Calculated properties

r2SCAN+rVV10 predicts that a free-standing (011)-oriented film of polar orthorhombic HfO2 (Pmn21, 3 cation layers thick) (planes indexed in a 3.4 Å × 5.1 Å × 3.8 Å cell, no surface passivation, +/− faces refer to the polarization as cleaved) (remark: not checked against measurements; the film left that phase as it relaxed, and what it became depends on the search) has an average metal–oxygen bond distance for O bonded to 2 cations at the positively poled surface of 1.98 angstrom, a mean Bader charge of 2-coordinate oxygen at the positively polarised face of -1.22 e, an average metal–oxygen bond distance for O bonded to 3 cations at the positively poled surface of 2.13 angstrom, a mean Bader charge of 3-coordinate oxygen at the positively polarised face of -1.33 e, an average metal–oxygen bond distance for O bonded to 4 cations at the positively poled surface of 2.19 angstrom and a mean Bader charge of 4-coordinate oxygen at the positively polarised face of -1.35 e. r2SCAN+rVV10 gives a free-standing (010) slab of monoclinic (P21/c) Hf0.5Zr0.5O2 with 12 cation layers (alternating Hf and Zr planes, bare surfaces) (remark: not checked against measurements) an average M–O_2c bond length at the higher-vacuum-level surface of 1.98 angstrom, an average Bader charge of O bonded to 2 cations at the surface with the higher vacuum level of -1.24 e, an average M–O_4c bond length at the higher-vacuum-level surface of 2.23 angstrom and an average Bader charge of O bonded to 4 cations at the surface with the higher vacuum level of -1.37 e. r2SCAN+rVV10 predicts that a free-standing ZrO2 slab (parent phase: antipolar orthorhombic Pbca, orientation: (201), cation layers: 5) (10.1 x 5.3 x 5.1 Å reference cell for hkl, uncovered surfaces) (remark: not checked against measurements; it may have no barrier to the lower form; only metastable) has a mean cation–O bond length for 2-coordinate O on the lower-vacuum-level side of 2.06 angstrom, a mean Bader partial charge of O with cation coordination number 2 at the lower-vacuum-level termination of -1.32 e, a mean cation–O bond length for 3-coordinate O on the lower-vacuum-level side of 2.14 angstrom and a mean Bader partial charge of O with cation coordination number 3 at the lower-vacuum-level termination of -1.31 e.